Calculated properties

When BeMg3S3Se (Cm, monoclinic) is calculated with PBEsol+D3(BJ), the effective mass of electrons is 0.25 m_e.
When Cd2Hg2S3Se (C2, monoclinic) is calculated with HSE06 hybrid DFT, the effective mass of electrons is 0.10 m_e.
We ran DFT (PBEsol) on Ba2HfS2Se2 (I4/mmm, tetragonal) (remark: doubtful) and found that its effective mass of electrons is 0.24 m_e.
We ran DFT (PBEsol) on InN4ScY2 (Pmmm, orthorhombic) and found that its effective mass of electrons is 0.21 m_e.
When Cd3S3Te2Zn2 (C2, monoclinic) is calculated with MVS, the effective mass of electrons is 0.18 m_e.
When CdGeSe4Zn (I-4, tetragonal) is calculated with r2SCAN meta-GGA, the effective mass of electrons is 0.20 m_e.
We ran r2SCAN meta-GGA on Zn3HgSSe2Te (Pmm2) and found that its effective mass of electrons is 0.10 m_e.
When AuLuOSe (Cmme, orthorhombic) is calculated with rev-vdW-DF2 (remark: doubtful), the effective mass of electrons is 0.97 m_e.
When Ag5AsBa2SSe5 (Cm, monoclinic) is calculated with r2SCAN meta-GGA, the effective mass of electrons is 0.53 m_e.
When AsAu2O8PSr2 (Amm2, orthorhombic) is calculated with HSE06 hybrid DFT, the effective mass of electrons is 0.44 m_e.
We ran DFT-LDA on cesium silver bismuth bromide double perovskite and found that its effective mass of electrons is 0.27 m_e.
When GeN4O2Ti3 (P1, triclinic) is calculated with HSE06 hybrid DFT (remark: doubtful), the effective mass of electrons is 2.18 m_e.
When AsBa2Cs2Sb (P4mm, tetragonal) is calculated with r2SCAN meta-GGA, the effective mass of electrons is 0.30 m_e.
We ran MVS on As2BaNa4 (R-3m, rhombohedral) and found that its effective mass of electrons is 0.18 m_e.
We ran DFT (PBEsol) on BrCl3CsMgRb (I4mm, tetragonal) and found that its effective mass of electrons is 0.38 m_e.
When RbClF (I4/mmm) is calculated with DFT (PBEsol), the effective mass of electrons is 1.46 m_e.